Simulation summary

europium tin nitride (EuSnN₂) (P3m1), (11-20) slab, 3.8 Å film; PBE; WF: 3.02 eV
niobium arsenide (NbAs) (I4₁md), (110) slab, 4.8 Å film; HSE06; WF: 4.63 eV
lanthanum titanium germanide (LaTiGe₂) (Cmcm), (001) slab, 6.2 Å film; r2SCAN; WF: 3.44 eV
L10 PdPt (101), 11.4 Å film; PBE; WF: 5.44 eV
TiMg (Pm-3m), (110) surface, 14.1 Å film; PBE; WF: 2.98 eV
K₂PbPCl (100) (Cmmm), 9.8 Å film; SCAN (remark: doubtful); WF: 2.81 eV
ordered In₀.₅Ga₀.₅ (110) (Pm-3m), 7.5 Å film; r2SCAN; WF: 4.14 eV
MoSeTe (P3m1), two-dimensional crystal, 4 layers; rev-vdW-DF2 (remark: doubtful); WF: 4.35 eV
iron nickel boride (FeNiB), film, in (010) orientation,, about 8 Å thick ({100} on the underlying tetragonal axes); r2SCAN; WF: 3.80 eV
intermetallic ZrRu₂ (10-10) (P6₃/mmc), 4.4 Å film; PBEsol; WF: 3.86 eV
HfSi2 (Fddd), (100) surface, 6.3 Å film; rVV10; WF: 4.02 eV [measured: HfSi2 (Cmcm): work function 4.51 eV (298 K)]
copper tin oxide (Cu₃SnO₄), two-dimensional crystal; PBE+D3(BJ) (remark: doubtful); WF: 4.64 eV